Computed values

| compound | system | theory | remark | result |
|---|---|---|---|---|
| HF/H3PO4 etching of the Si–O bond of Si(OH)2–O in the cyclic cluster Si(OH)2O(SiH2O)2 modelling strained SiO2, in aqueous solution | 3 further explicit waters, etchant at 1 mol/L, its parts already together, associative path | ωB97M-V/C-PCM//B3LYP-D4 | this method missed its lab check | Gibbs energy of the reactant complex relative to the separated reactants (25 °C) 35.6 kJ/mol; Gibbs energy of the first transition state relative to the separated reactants (Si-F forms, 25 °C) 60.6 kJ/mol; Gibbs energy of the intermediate relative to the separated reactants (adduct, 25 °C) 40.8 kJ/mol; Gibbs energy of the second transition state relative to the separated reactants (Si-O breaks and H transfer, 25 °C) 48.6 kJ/mol; Gibbs energy of the product complex relative to the separated reactants (25 °C) -6.9 kJ/mol |
| amorphous GaZnO_x (Ga/Zn = 2/1) | O atom (neighbours Ga at 1.88 Å (which has 4 O), Ga at 1.92 Å (4 O), Zn at 2.05 Å (4 O), Zn at 2.11 Å (4 O)), defect-free, quenched sample 6, 1 eV broadening, energy scale calibrated to ZnO's measured peak | r2SCAN with half a core hole | not checked against measurements; a learned potential made the glass | peak cross-section of the O K-edge absorption (the only peak) 1.58 Mb |
| InAlP2 (P-4m2) at a substitutional Zn doping level of 1.4×10²¹/cm³ (12.5% of In positions) | ordered alloy, periodic array of neutral dopants, at the undoped r2SCAN lattice, no spin-orbit coupling | LAK on r2SCAN geometries | the same calculation in HSE06 missed its lab check | theoretical change in the band gap on doping (between the host-like band edges) -0.007 eV |
| pristine Ru(0001) slab | band of the bend of CH bonded to two C and Ru (the 5th highest in wavenumber of 6 such; 7 modes per cell) at the reacting site after the step RuCp2 → C10H9Ru* + H* (RuCp2 dissociates at a C-H bond of a ring), 1.0 nm² cell | r2SCAN+rVV10 | such values missed their lab check in r2SCAN+rVV10; the product may have lower forms | harmonic wavenumber (intensity-weighted mean) 825 cm-1; harmonic wavenumber with D in place of H 632 cm-1 |